First-principles data

trigonal Hg1 Pb3 S4 (space group P3m1) by HSE06@PBE → theoretical bandgap energy 1.43 eV
monoclinic Ge1 N8 Si5 (space group Pm), -1.5% (001) biaxial strain by SevenNet-l3i5+D3(BJ) (machine-learned potential) → cell volume per atom 10.5 A^3/atom
rhombohedral C3 Ge4 Si3 (space group R3m), 3 GPa by PBEsol → mean density of states in a window of roughly ±0.2 eV centred on EF 0.275 states/eV per atom
cubic yttrium hexaboride (space group Pm3̄m) by PBEsol → cell volume per atom 9.7 A^3/atom
Zr3PtS8 (space group R-3m), -3% biaxial strain in the (11-20) plane by GFN1-xTB (tight binding) (remark: doubtful) → effective mass of electrons 0.79 m_0
tetragonal zirconium titanate (space group I4̄m2), -3% (001) biaxial strain, out-of-plane dimension fixed by MACE-MPA-0+D3(BJ) (machine-learned potential) → strain energy Es 34.77 meV atom⁻¹, average in-plane stress (tensile positive) -15.16 GPa
tetragonal Al1 Co1 Cu1 Ir1 (space group I4̄m2) by SevenNet-l3i5 (machine-learned potential) → C44 73.42 GPa, ν_VRH 0.401
Se1 Sn1 Te1, freestanding sheet by r2SCAN (remark: doubtful) → work function 5.07 eV
cubic titanium orthosilicate (space group F4̄3m) by r2SCAN → cell volume per atom 20.7 A^3/atom
tetragonal Ag1 Cu1 (space group P4/mmm) by PBEsol → C13 129.2 GPa, C33 156.0 GPa, C44 77.32 GPa, ν_VRH 0.355, vL (polycrystal) 4.487 km/s, transverse wave speed cT in a polycrystalline solid 2.129 km/s
orthorhombic Co5 Fe1 Mn1 Pt1 (space group Pmmm), [001] axis strained uniaxially by -1.2% by SevenNet-0 (machine-learned potential) → strain energy Es 0.811 meV atom⁻¹, uniaxial stress (tension positive) -1.893 GPa
tetragonal Na1 Rb1 S1 (space group P4/nmm) by PBEsol+D3(BJ) → hole eff. mass (directional harmonic avg.) 1.216 m_0